Simulation summary

Li4Cu2Ag3 [P-1, no. 2] by DFT (r2SCAN) => rigidity modulus 20 GPa, modulus of elasticity 54 GPa
MgHg4S5 [I-4m2] by DFT (r2SCAN) => r2SCAN electron-phonon coupling constant λ at a doping of 0.05 holes per atom 0.154, r2SCAN ωln for hole doping of 0.05 per atom 6.5 meV, superconducting Tc from an anisotropic r2SCAN calculation at a hole concentration of 0.05 per atom 0.0 K, r2SCAN superconducting transition temperature at a doping of 0.05 holes per atom 0.0 K
RbMg4P3 [R-3m, no. 166] by r²SCAN+rVV10 => lattice thermal conductivity κa at 300 K from r2SCAN BTE calculations 4.75 W m-1 K-1, lattice thermal conductivity along the b axis at 300 K (BTE, r2SCAN) 4.75 W m-1 K-1, c-axis lattice thermal conductivity at 300 K from the Boltzmann transport equation with r2SCAN 1.76 W m-1 K-1, MFP below which phonons contribute 50% of κ_lat at 300 K (r²SCAN, BTE) 11.5 nm, isotope-pure κph at T = 300 K, averaged over directions (BTE, r2SCAN) 3.81 W m-1 K-1, r2SCAN BTE 4ph share of heat-carrying phonon scattering at T = 300 K 11.5 %
NaTaN2 [R-3m, no. 166] by hybrid DFT (HSE06) => calculated Eg^dir 2.92 eV
pyrite-type ZnSe2 [Pa-3] by hybrid DFT (HSE06) => net magnetic moment μ 0.00 μB/atom
Hf5BSb3 [P6_3/mcm, no. 193] by the Boltzmann equation for a metal (on r²SCAN's electron-phonon coupling, with PBEsol's spin-orbit correction) => r2SCAN electron mean free path at 300 K, including any spin-orbit correction 8.7 nm, resistivity due to phonon scattering at 300 K, calculated with the r2SCAN functional and any correction for spin-orbit interaction 53.28 μΩ cm, line resistivity at 8 nm linewidth and 300 K (square cross-section, r2SCAN with any spin-orbit coupling correction) 55.9 μΩ cm, electron momentum relaxation time at 300 K (Drude model) 20.8 fs, r2SCAN electrical resistivity anisotropy ratio (max/min, including any SOC correction) 1.98, ρph(300 K) along the best-conducting direction (r2SCAN, SOC-corrected where applicable) 35.68 μΩ cm
barium tungsten oxide-II by r²SCANh => εs 15.9 [observed: BaWO4 (scheelite, I41/a): static permittivity = 8.1 (ceramic, at microwave frequency)]
Dy5Ni2In4 [Pbam, no. 55] by r²SCAN+rVV10 => V/N 22.6 Å³/atom
CoAl3O6 [R3, no. 146] by DFT (r2SCAN) => dh 0.51 pC/N, minimum principal converse piezoelectric coefficient d with the field along the polar axis -0.4 pC/N, largest shear piezoelectric strain constant 1.5 pC/N, maximum thickness-shear electromechanical coupling coefficient k² 0.4 %
MAX-phase Ti2GaN by phonons alone in r²SCAN, at 300 K => r2SCAN electron mean free path at 300 K, including any spin-orbit correction 7.7 nm, resistivity due to phonon scattering at 300 K, calculated with the r2SCAN functional and any correction for spin-orbit interaction 21.93 μΩ cm
BaPdS2 [Cmcm, no. 63] by HSE06+D3 => net magnetic moment μ 0.00 μB/atom
Zn5SeS4 [I-4m2] by hybrid DFT (HSE06) => calculated band gap 3.11 eV
(20-23) PaPt2Al surface [P6_3/mmc, no. 194] by DFT (r2SCAN) => specific surface energy 1.78 J m⁻²
LaSiO [P4/nmm] by DFT (r2SCAN) => ΔEf -2.02 eV/atom
pyrochlore yttrium hafnate by a fit to the RPA's screening (on r²SCAN's bands) => screening wavenumber 1.44 Å⁻¹
Cd4BeSe5 [I-4, no. 82] by hybrid DFT (HSE06) => calculated Eg^dir 1.97 eV
TaMo2B2 [P4/mbm, no. 127] by the Boltzmann equation for a metal (on r²SCAN's electron-phonon coupling, with PBEsol's spin-orbit correction) => r2SCAN electron mean free path at 300 K, including any spin-orbit correction 3.6 nm, resistivity due to electron-phonon scattering at 300 K 37.74 μΩ cm, line resistivity at 8 nm linewidth and 300 K (square cross-section, r2SCAN with any spin-orbit coupling correction) 46.7 μΩ cm, r2SCAN Drude scattering time τ of electrons at 300 K, including any SOC correction 6.1 fs, r2SCAN electrical resistivity anisotropy ratio (max/min, including any SOC correction) 1.60, ρph(300 K) along the best-conducting direction (r2SCAN, SOC-corrected where applicable) 33.02 μΩ cm
Mn2InMo3Se8 [R-3m, no. 166] by DFT (r2SCAN) => V/N 23.6 Å³/atom
AlICl2 [C2/m, no. 12] by r²SCAN+rVV10 => V/N 33.4 Å³/atom
palmierite-type Ba3Nb2O8 [R-3m, no. 166] by r²SCANh => optical dielectric constant 3.45, frequency of the lowest Γ-point optical mode -46 cm⁻¹, highest optical phonon frequency for q → 0 including the nonanalytic term 888 cm⁻¹
Er2NiS [R-3m, no. 166] by DFT (r2SCAN) => mass per unit volume 8.54 g/cc, energy relative to competing phases 117 meV/atom, density of states at the Fermi energy 0.61 per eV per atom
Nb3AlB8 [P6/mmm, no. 191] by r²SCAN, at 300 K with vibrations => mean atomic volume at T = 300 K (r²SCAN, lattice vibrations included) 9.20 Å³/atom
Sc10Ge3Sb3 [P-62m] by DFT (r2SCAN) => rigidity modulus 58 GPa, modulus of elasticity 142 GPa
MgTeO4 [P2/c, no. 13] by DFT (r2SCAN) => net magnetic moment μ 0.00 μB/atom